formula  symmetry  functional  result
Mo5B6  Cmmm  DFT-r2SCAN  bulk modulus K 324 GPa
monoclinic AcNiIn  C2/m, #12  DFT-r2SCAN  crystal density 8.87 g/cm^3; energy relative to the most stable decomposition products -28 meV per atom; cohesive energy of the solid 3.99 eV/atom; N(E_F) 0.51 per eV per atom
Ca3CdSe4  P-43m  r2SCAN+rVV10  enthalpy of formation -1.65 eV/atom
Cs2HgSiTe4  I-42m  the study of doping limits (r2SCAN+rVV10, against HSE06's band edges)  upper limit of the Fermi level under n-type doping, measured down from the CBM 0.25 eV
tetragonal NaZn₁₁  I4₁/amd, #141  DFT-r2SCAN  enthalpy of formation -0.08 eV/atom
Heusler ScCu2Ga  Fm-3m  DFT-r2SCAN  modulus of rigidity 46 GPa; Young's modulus of elasticity 123 GPa
triclinic CaLaFeWO₆  P1, #1  r2SCAN+U  total magnetic moment per atom 0.00 Bohr magnetons per atom
monoclinic Sr₂Ir₃O₈(100) surface  C2/m, #12  DFT-r2SCAN  energy of adsorption E_ad of H bound to an anion -0.67 eV